{"formula": "Ta(NH3)3F5", "sg": "P21/c", "xc": "HSE06 hybrid DFT", "high-frequency dielectric constant": 2.40, "refr. index": 1.55, "refractive index anisotropy (Δn)": 0.032, "sub-gap reflectivity R": 0.047, "electronic part of the polarisability (αel) [Å³ per formula unit]": 11.1}
{"formula": "ordered Cd0.875Zn0.125Te", "sg": "F-43m", "case": "electrons as charge carriers", "xc": "r2SCAN + spin-orbit coupling", "900 K Seebeck coefficient when doped to 1e+18 carriers per cubic centimeter [uV/K]": -346, "900 K Seebeck coefficient when doped to 1e+19 carriers per cubic centimeter [uV/K]": -168}
{"formula": "Ca6Co(CN2)2N3", "sg": "P21212", "xc": "r2SCAN and PBEsol+U", "stiffness matrix element C44 [GPa]": 13.3, "stiffness matrix element C55 [GPa]": 39.5, "stiffness matrix element C66 [GPa]": 41.4}
{"formula": "spinel CuIn5S8", "xc": "r2SCAN meta-GGA", "high-frequency dielectric constant": 7.49, "ε_ionic": 5.73, "refr. index": 2.74, "refractive index anisotropy (Δn)": 0.000, "sub-gap reflectivity R": 0.216, "electronic part of the polarisability (αel) [Å³ per formula unit]": 50.4}
{"formula": "SrMgCo(PO4)2", "sg": "P-1", "xc": "r2SCAN+U", "remark": "without LO-TO splitting", "highest-frequency Γ mode without LO–TO splitting [cm⁻¹]": 1150}
{"formula": "AgMg2InSe4", "sg": "Cm", "case": "p-type conduction", "xc": "r2SCAN + spin-orbit coupling", "remark": "The undoped crystal's own electrons and holes change the coefficient by 10 μV/K or more up to 10¹⁸ per cm³ at 600 K and up to 10¹⁹ at 900 K, and the second set's often at heavier doping and lower temperature too. Those values, of which some even have their sign reversed, hang on the gap, and on giving electrons and holes the same relaxation time. r2SCAN usually makes a gap too narrow. HSE06 gives these bands a gap of 1.15 eV", "600 K Seebeck coefficient when doped to 1e+18 carriers per cubic centimeter [uV/K]": 594, "600 K Seebeck coefficient when doped to 1e+19 carriers per cubic centimeter [uV/K]": 453, "600 K Seebeck coefficient when doped to 1e+20 carriers per cubic centimeter [uV/K]": 257, "600 K Seebeck coefficient when doped to 1e+21 carriers per cubic centimeter [uV/K]": 70}
{"formula": "La2MgO2Se2", "sg": "P-4m2", "xc": "r2SCAN meta-GGA", "energy above the convex hull [meV per atom]": 53, "atomization energy per atom [eV per atom]": 5.75, "ρ [g/cm³]": 5.34}
{"formula": "Cu2FeInS4", "sg": "I-42m", "case": "for T = 300 K", "xc": "r2SCAN meta-GGA", "percentage ratio of third-order to harmonic forces under classical thermal sampling": 22, "percent 4-phonon contribution to τ⁻¹ of heat-carrying phonons": 20, "wave-like tunneling share of κL in percent": 1}
{"formula": "AgAlS2", "sg": "R-3m", "xc": "r2SCAN meta-GGA", "remark": "without LO-TO splitting", "highest-frequency Γ mode without LO–TO splitting [cm⁻¹]": 463}
{"formula": "GeTeSe", "sg": "P1", "xc": "r2SCAN+rVV10 and r2SCAN", "k²_max (thickness-shear mode) [%]": 9.8, "maximum clamped-film piezoelectric constant e31,f [C/m²]": 0.54, "(e31,f²/ε)_max [GPa]": 1.8}
{"formula": "α-Cu2V2O7", "case": "O 1s XPS peak", "xc": "HSE06 hybrid DFT", "BE relative to the VBM [eV]": 526.83}
{"formula": "InWO4", "sg": "P21/c", "xc": "r2SCAN+U", "In rms displacement from equilibrium along a, ⟨u_a²⟩^(1/2), at 298 K [angstrom]": 0.072, "rms displacement u_rms of In along [010] at T = 298 K [angstrom]": 0.073, "rms displacement of In along c at 298 K [angstrom]": 0.065, "W rms displacement from equilibrium along a, ⟨u_a²⟩^(1/2), at 298 K [angstrom]": 0.057, "rms displacement u_rms of W along [010] at T = 298 K [angstrom]": 0.058, "rms displacement of W along c at 298 K [angstrom]": 0.057}
{"formula": "InO(OH)", "sg": "Pmn21", "xc": "r2SCAN meta-GGA", "remark": "signs depend on the cell's orientation", "piezoelectric coefficient e15 [C/m²]": -0.21, "piezoelectric coefficient e24 [C/m²]": 0.25, "piezoelectric coefficient e31 [C/m²]": 0.18, "piezoelectric coefficient e32 [C/m²]": 0.57, "piezoelectric coefficient e33 [C/m²]": 1.09}
{"formula": "wurtzite-stannite Cu2ZnSnS4", "xc": "r2SCAN + spin-orbit coupling", "remark": "The undoped crystal's own electrons and holes change the coefficient by 10 μV/K or more up to 10¹⁹ per cm³ at 600 K and up to 10²⁰ at 900 K, and the second set's often at heavier doping and lower temperature too. Those values, of which some even have their sign reversed, hang on the gap, and on giving electrons and holes the same relaxation time. r2SCAN usually makes a gap too narrow. HSE06 gives these bands a gap of 1.22 eV", "intrinsic Seebeck coefficient along the c axis at 300 K [uV/K]": -597, "intrinsic Seebeck coefficient along the c axis at 600 K [uV/K]": -299, "intrinsic Seebeck coefficient along the c axis at 900 K [uV/K]": -196}
{"formula": "CuUO4", "sg": "P21/c", "case": "for T = 600 K", "xc": "r2SCAN meta-GGA", "percentage ratio of third-order to harmonic forces under classical thermal sampling": 22, "percent 4-phonon contribution to τ⁻¹ of heat-carrying phonons": 11, "wave-like tunneling share of κL in percent": 11}
{"formula": "ordered ZrSe1.5S0.5", "sg": "Pmn21", "xc": "r2SCAN+rVV10 and r2SCAN", "remark": "signs depend on the cell's orientation", "piezoelectric matrix element d15 (strain-charge form) [pC/N]": 10.8, "piezoelectric matrix element d24 (strain-charge form) [pC/N]": 10.2, "piezoelectric matrix element d31 (strain-charge form) [pC/N]": 0.0, "piezoelectric matrix element d32 (strain-charge form) [pC/N]": 0.0, "piezoelectric matrix element d33 (strain-charge form) [pC/N]": -1.8}